First-principles data

At the r²SCAN level, the (001) surface of Y2Hf2N3 (C2/m) shows a surface energy σ of 1.80 J/m².
At the r2SCAN+rVV10 level, cubic BiAuBa₂ (Fm3̄m, #225) shows a G-modulus of 17 GPa and an elastic modulus (E) of 45 GPa.
According to r²SCAN, orthorhombic Al₄FeY (Pmma, #51) has a maximum atomic magnetic moment μ_max of 1.34 μB, a saturation magnetization of 0.00 T, a modulus of the electron spin polarization P(EF) of 0.00 % and a ferromagnetic stabilization energy relative to the lowest competing magnetic order of -32 meV per magnetic atom.
According to r2SCAN+U, β-VO₅S (Pnma, #62) has a formation energy of -1.93 eV atom⁻¹. Experimentally, VO5S (phase not stated) has a formation enthalpy of -312.5 kcal/mol (298 K).
According to r2SCANh, rhombohedral HoKO₂ (R3̄m, #166) (remark: 4f moments left out) has a magnetization M of 0.00 μB per atom.
According to r²SCAN, hexagonal ThY₃ (P6₃/mmc, #194) has a plasma frequency anisotropy ωp,mid/ωp,max along the principal axes of 0.80, a flat-surface absorptance averaged over the solar spectrum of 37 %, a T_vis (daylight, 10 nm thick film) of 21 %, a localised surface plasmon Q factor (−ε1/ε2) for 555 nm light of 0.32, a reflectance at 555 nm of 61 % and a polarization contrast in reflectance at 555 nm of 1 points.
At the r²SCAN level, tetragonal RhV₈ (I4/mmm, #139) (remark: the magnetic order is undecided) shows a maximum atomic magnetic moment μ_max of 0.09 μB, a saturation magnetization of 0.04 T, a modulus of the electron spin polarization P(EF) of 9 % and a ferromagnetic stabilization energy relative to the lowest competing magnetic order of 0.0 meV per magnetic atom.
According to r²SCAN, monoclinic Cu₂B₂SeS₃ (C2, #5) has a computed energy gap of 1.80 eV.